[r2SCAN meta-GGA] non-crystalline In-Ga oxide of metal composition In:Ga = 2:1, O atom (bonded to 2 In and 1 Ga at 1.85 to 2.23 Å), undefected host, quenched structure no. 5 (remark: such values missed their lab check; a learned potential made the glass): C_Q(¹⁷O) = 3.33 MHz, electric-field-gradient (EFG) asymmetry η = 0.55
[r2SCAN meta-GGA] Ru at the coherent interface of Rh(111) with Ru(0001), 0.75 nm² of interface per solute atom, supercell with 1:1 surface cells, rotation angle 0°, in-plane strains in Ru of -0.6% and -0.6% (remark: this method missed its lab check; an idealized interface, with no sites tried inside the Ru; the host has moments that may be an artifact; the conductor would break within itself first): Rice-Wang change in cleavage work per impurity atom (negative when embrittling), impurity left on the Rh side of the cleaved interface = -0.10 eV, change in ideal work of separation per area, solute remaining on the Rh surface = -0.02 J/m2